Calculated properties

Formula; Space group; System; Theory; Remark; E_vac − E_VBM [eV]; experiment
HoGaO3; Pnma; (100) surface; r2SCAN; 4f levels left out; 6.49; -
beryllium thorium oxide (BeThO3); Pm-3m; (210) facet; r2SCAN; -; 5.70; -
ordered TlGa0.5Al0.5Te2; I-42m; (110) facet; r2SCAN; -; 4.69; -
NaSrCaGeN3; C2/m; (11-1) facet; r2SCAN; -; 2.88; -
Li2Bi2Nb2O9; P-3c1; (0001) surface; r2SCAN; -; 4.95; -
3C-SiC; -; (110) facet; r2SCAN; -; 5.66; SiC (cubic, F-43m): ionisation energy = 7 eV (photoemission threshold)
AlSb(BO3)2; R-3; (10-14) facet; r2SCAN+rVV10; -; 6.51; -
CsAlS2; C2/c; (010) surface; r2SCAN; -; 4.79; -